Formula	Symmetry	Case	Functional	Remark	Energy of formation [eV/atom]
CoRuCuAl2	Pmn21	2 + 2 superlattice	DFT (PBEsol)	-	-0.35
trigonal AlGa2BP3Sb	P3m1, #156	1 + 1 superlattice	DFT (PBEsol)	-	-0.05
WRh2	Cmcm	-	WC	doubtful: it includes the strain energy of another functional's geometry	-0.27
trigonal K6OSeS	P-3m1, #164	2 + 2 superlattice	DFT (PBEsol)	-	-1.06
tetragonal ordered CdS0.5Se0.25Te0.25	I-4, #82	-	DFT (PBEsol)	-	-0.53
TaNbPd6	Pmm2	1 + 1 superlattice	MACE-MPA-0 (machine-learned potential)	-	-0.45
monoclinic Al2PtPdLaAg	P2/m, #10	1 + 1 superlattice	r2SCAN meta-GGA	-	-0.83
orthorhombic ZnZr2N	Cmcm, #63	-	PET-OMat-S (machine-learned potential)	-	-1.10
monoclinic BiU2SbTe2	P21/m, #11	2 + 2 superlattice	MACE-MPA-0 (machine-learned potential)	-	-0.48
trigonal MgCaSrH6	P-3m1, #164	2 + 2 superlattice	HSE06 hybrid DFT	-	-0.46
orthorhombic ordered LaCoSi1.5Ge1.5	Pmn21, #31	2 + 2 superlattice	PET-OMat-S (machine-learned potential)	-	-0.64
La2Ni2Sn2SiGe	Amm2	1 + 1 superlattice	DFT-LDA	doubtful: it includes the strain energy of another functional's geometry	-0.77
cubic InZr3	Pm-3n, #223	-	HSE06 hybrid DFT	doubtful: it includes the strain energy of another functional's geometry	-0.25
hexagonal WReTe4	P-6m2, #187	1 + 1 superlattice	r2SCAN meta-GGA	doubtful: it includes the strain energy of another functional's geometry	0.02
trigonal Rb3Cs3TeSe5	P31m, #157	1 + 1 superlattice	r2SCAN meta-GGA	-	-1.09
orthorhombic ordered ScZr1.5Ti1.5P2	Pmm2, #25	1 + 1 superlattice	OFR2	doubtful: it includes the strain energy of another functional's geometry	-1.08
cubic InRu2W	Fm-3m, #225	-	PET-OMat-S (machine-learned potential)	-	0.16
tetragonal ordered Ta0.5Nb0.5Co3	P4/mmm, #123	1 + 1 superlattice	DFT-LDA	doubtful: it includes the strain energy of another functional's geometry	-0.29
Co2Zn2SnGe	Cm	2 + 2 superlattice	r2SCAN meta-GGA	-	0.03
tetragonal MgCa2Ba	P4mm, #99	-	r2SCAN meta-GGA	-	-0.02
hexagonal AgYSi	P63/mmc, #194	-	DFT (PBEsol)	-	-0.62
hexagonal ordered Na0.5Li0.5BC	P-6m2, #187	2 + 2 superlattice	r2SCAN meta-GGA	-	-0.33
tetragonal Ni3CoGe2	P4mm, #99	-	r2SCAN meta-GGA	-	-0.16
hexagonal LuY	P-6m2, #187	1 + 1 superlattice	DFT (PBEsol)	-	0.02
Ga4P2AsSb	I-4	-	r2SCAN meta-GGA	-	-0.40
TiNbCo2Cu2	P-3m1	-	BEEF-vdW	-	0.01
Fe2CuCo2NiCd2	P-4m2	-	r2SCAN meta-GGA	doubtful: it includes the strain energy of another functional's geometry	0.21
orthorhombic CrHfZrSe	Amm2, #38	1 + 1 superlattice	MACE-MPA-0 (machine-learned potential)	-	-0.32
monoclinic PtNiSrGe	P2/m, #10	1 + 1 superlattice	SOGGA	doubtful: it includes the strain energy of another functional's geometry	-0.54
monoclinic CrTiNa2Se4	P2/m, #10	-	DFT-LDA	doubtful: it includes the strain energy of another functional's geometry	-0.91
orthorhombic CuSrGe2	Cmcm, #63	-	r2SCAN meta-GGA	-	-0.46
monoclinic TiZrHfN	Cm, #8	2 + 2 superlattice	SevenNet-0 (machine-learned potential)	-	-0.99